Q: What does r2SCAN+D3(BJ) give for a neutral Zn vacancy in Cu2ZnSnO4 (space group C2/m) (32-atom cell, from the pure elements)?
A: The formation enthalpy is 3.84 eV.

Task: estimate the HSE result for V_Se⁰ (next to 3 Bi) in BiGaSe₃ (space group P1̄) (vs. pure elements, 30 atoms/cell) (remark: doubtful: it includes the strain energy of another functional's geometry).
Answer: formation enthalpy 1.29 eV

Task: estimate the r²SCAN result for V_La⁰ in Ga₄LaNiRh₂ (space group R3̄m) (vs. pure elements, 32 atoms/cell) (remark: doubtful).
Answer: formation enthalpy 3.76 eV

Q: What does HSE give for V_Fe⁰ in Fe₃Sn₇ (space group Im3̄m) (Sn-rich limit, 40-atom supercell) (remark: doubtful: it includes the strain energy of another functional's geometry)?
A: The formation enthalpy is 0.33 eV.

Q: What does rev-vdW-DF2 give for Te_Tl⁰ in AsTe₂Tl (space group R3m) (vs. pure elements, 28 atoms/cell) (remark: doubtful: it includes the strain energy of another functional's geometry)?
A: The formation enthalpy is 1.13 eV.

Task: estimate the GGA-PBEsol result for V_Ag⁰ (site 2 of 3) in ordered BaAg₂Sn₀.₅Ge₁.₅ (space group P4̄m2) (vs. pure elements, 40 atoms/cell).
Answer: formation enthalpy 1.20 eV

Q: What does vdW-DF-cx give for S_Sn⁰ (site 2 of 2) in S₄SnTi (space group P3m1) (vs. pure elements, 36 atoms/cell) (remark: doubtful: it includes the strain energy of another functional's geometry)?
A: The formation enthalpy is 1.68 eV.

Q: What does r2SCAN+SOC give for V_Ta⁰ in GeTaTi (space group P31m) (vs. pure elements, 27 atoms/cell) (remark: doubtful: it includes the strain energy of another functional's geometry)?
A: The formation enthalpy is 2.02 eV.

Task: estimate the vdW-DF-cx result for a neutral Ge vacancy (site 3 of 3) in Ge3Si (space group P21/m) (32-atom cell, Ge-rich) (remark: doubtful: it includes the strain energy of another functional's geometry).
Answer: formation enthalpy 1.70 eV

Q: What does r²SCAN give for V_N⁰ (next to 2 Hf and 3 Zr) in Hf₄N₈Zr₃ (space group C2/m) (vs. pure elements, 30 atoms/cell)?
A: The formation enthalpy is 3.79 eV.

Q: What does GGA-PBEsol give for V_Al⁰ (site 1 of 3) in ordered Ga₀.₄Al₀.₆P₀.₈As₀.₂ (space group Imm2) (vs. pure elements, 30 atoms/cell)?
A: The formation enthalpy is 4.38 eV.

Task: estimate the AM05 result for a neutral In vacancy (site 1 of 4) in In4Al3P4As3 (space group P1) (28-atom cell, from the pure elements) (remark: doubtful: it includes the strain energy of another functional's geometry).
Answer: formation enthalpy 3.73 eV